Simulation summary

Q: What does r²SCAN give for Co₄WNb (space group P-3m1)?
A: The near-Fermi-level density of states (DOS, window half-width ≈ 0.4 eV) is 1.414 states/eV per atom.

Q: What does r2SCAN+SOC give for Zn₂MgBa (space group R-3m)?
A: The near-Fermi-level density of states (DOS, window half-width ≈ 0.4 eV) is 0.675 states/eV per atom.

Q: What does r²SCAN give for Zn on the Pt site (Zn_Pt) (site 1 of 5) in AuPt₁₂Sb₃ (space group P4/mmm) (1 out of 24)?
A: The near-Fermi-level density of states (DOS, window half-width ≈ 0.4 eV) is 0.467 states/eV per atom.

Q: What does HSE06 give for Br on the O site (Br_O) (site 1 of 3) in Cu₃Sr₂O₅ (space group Cmmm) (10% Br doping)?
A: The near-Fermi-level density of states (DOS, window half-width ≈ 0.4 eV) is 0.099 states/eV per atom.

Q: What does r2SCAN+SOC give for Ag on the Pd site (Ag_Pd) in Sn₄PdPtCa₂ (space group Amm2) (1 out of 4)?
A: The near-Fermi-level density of states (DOS, window half-width ≈ 0.4 eV) is 0.311 states/eV per atom.

Q: What does PBEsol give for Se on the Te site (Se_Te) in AuCo₂Te₄ (space group I4₁/amd) (1 out of 16)?
A: The near-Fermi-level density of states (DOS, window half-width ≈ 0.4 eV) is 0.424 states/eV per atom.

Q: What does HSE06 give for Sn on the Ti site (Sn_Ti) in Pd₂Ti (space group I4/mmm) (1 out of 9)?
A: The near-Fermi-level density of states (DOS, window half-width ≈ 0.4 eV) is 0.446 states/eV per atom.

Q: What does AM05 give for Mn on the Mo site (Mn_Mo) in MoNbSi (space group P-62m) (11.1% Mn doping)?
A: The near-Fermi-level density of states (DOS, window half-width ≈ 0.4 eV) is 0.432 states/eV per atom.

Q: What does SOGGA give for Te substituting for S in Y4SnN2S (space group P-6m2) (1 in 4)?
A: The near-Fermi-level density of states (DOS, window half-width ≈ 0.4 eV) is 0.335 states/eV per atom.

Task: estimate the HSE06 result for a neutral vacancy on the Sn sublattice (V_Sn) in Sn₂InY₂ (space group P4/mbm) (supercell of 30 atoms).
Answer: near-Fermi-level density of states (DOS, window half-width ≈ 0.4 eV) 0.413 states/eV per atom

Q: What does r²SCAN give for La3Pd2CuIn3 (space group P31m)?
A: The near-Fermi-level density of states (DOS, window half-width ≈ 0.4 eV) is 0.576 states/eV per atom.

Task: estimate the LDA result for a neutral vacancy on the Pt sublattice (V_Pt) (site 2 of 3) in AlPt₅ (space group P4/mmm) (supercell of 54 atoms).
Answer: near-Fermi-level density of states (DOS, window half-width ≈ 0.4 eV) 0.988 states/eV per atom

Task: estimate the HSE06 result for neutral B in an interstitial position (Bᵢ) in Pd₂GdO₄ (space group I4₁/a) (supercell of 28 atoms).
Answer: near-Fermi-level density of states (DOS, window half-width ≈ 0.4 eV) 0.089 states/eV per atom, near-EF spin polarization -36.95 % and maximum local spin moment 6.934 μ_B

Task: estimate the HSE06 result for In₂HgAgPd₄Sc₈ (space group P2/m).
Answer: near-Fermi-level density of states (DOS, window half-width ≈ 0.4 eV) 0.497 states/eV per atom

Q: What does optB88-vdW give for Sb substituting for Sn in Rh3BSn (space group I4/mcm) (1 in 6)?
A: The near-Fermi-level density of states (DOS, window half-width ≈ 0.4 eV) is 0.498 states/eV per atom.

Task: estimate the PBEsol result for a sheet of InSb2Te4.
Answer: near-Fermi-level density of states (DOS, window half-width ≈ 0.4 eV) 0.375 states/eV per atom